Calculations on Ti2NbFe9 (R-3m) with r²SCAN yield an energy of formation of -0.04 eV/atom.
With r²SCAN, we obtain for CoP2 (No. 58) an interband ε2 (0.5 eV) of 0.86, an interband ε2 (0.75 eV) of 0.27, an interband ε2 (1 eV) of 0.10, an interband ε2 (1.25 eV) of 0.84, an interband ε2 (1.5 eV) of 6.6 and an interband ε2 (2 eV) of 9.9.
Calculations on ZrPd14In (No. 123) with r²SCAN yield a nearest neighbours (Pd–Pd) of 2.78 Å, a nearest neighbours (Zr–Pd) of 2.78 Å and a nearest neighbours (Pd–In) of 2.80 Å.
With r²SCAN, we obtain for Zr2CoRhBi2 (No. 6) a calculated least direct gap with spin-orbit coupling of 0.90 eV.
Calculations on CsPu2Cl5 (No. 71) with r2SCAN+rVV10 yield a magnetisation of 0.60 T.
Calculations on Ni3P (No. 82) with r²SCAN yield a bulk modulus of 221 GPa. Experiment gives it a bulk modulus of 195 GPa (schreibersite, 298 K, isothermal, 3rd-order Birch-Murnaghan fit, powder and single-crystal data combined, synchrotron XRD compression).
Calculations on Sr2MnZn2As2O2 (No. 139) with r²SCAN yield a quadrupole coupling size (O) of 2.31 MHz and a highest NQR line (O) of 0.647 MHz.
With r2SCAN shifted to the HSE06 gap with spin–orbit coupling, we obtain for AgBiP2Se6 (No. 148) a refractive index at 589 nm (across c) of 4.37 and a refractive index at 589 nm (along c) of 3.39.
Calculations on K2CaZn2O4 (No. 12) with r²SCAN yield a nearest neighbours (Zn–O) of 1.90 Å, a nearest neighbours (Ca–O) of 2.33 Å and a nearest neighbours (K–O) of 2.84 Å.
Calculations on AgGa (No. 59) with r²SCAN yield an interband ε2 (0.5 eV) of 55, an interband ε2 (0.75 eV) of 60, an interband ε2 (1 eV) of 64, an interband ε2 (1.25 eV) of 58, an interband ε2 (1.5 eV) of 47 and an interband ε2 (2 eV) of 20.
Calculations on C4H4Mn3O10P2 (No. 2) with r2SCAN+U+rVV10 shifted to the HSE06 gap yield an onset of direct absorption at 1 per μm of 4.92 eV, a calculated onset above band gap of 0.13 eV, an onset of direct absorption at 10 per μm of 6.64 eV, a direct absorption at 589 nm of 0.00 per μm and an efficiency of an ideal solar cell 0.5 μm thick by direct absorption of 0.0 %.
With r2SCAN+rVV10, we obtain for RbGe2SiP3 (No. 26) a hole mass (along c) of 0.59 m_e, a hole mass (along a) of 1.6 m_e and a hole mass (along b) of 4.1 m_e.
With r²SCAN, we obtain for Fe2Pt (Immm) a volume of 13.4 Å³/atom.
With r²SCAN, we obtain for gamma-Li3PS4 a gap slope with pressure of -11.9 meV/GPa, a calculated gap slope with log volume of 0.40 eV, a calculated least direct gap slope with log volume of 0.50 eV and a hydrostatic bulk modulus of 33.7 GPa.
Calculations on C3H5F5N2O2V2 (No. 4) with r2SCAN+rVV10 shifted to the HSE06 gap yield a refractive index at 589 nm (at 41° from a) of 1.53, a refractive index at 589 nm (at 14° from c) of 1.65 and a refractive index at 589 nm (along b) of 1.81.
Calculations on YCuP2 (No. 42) with r²SCAN yield a mean interband ε2 from 800 to 2500 nm of 10.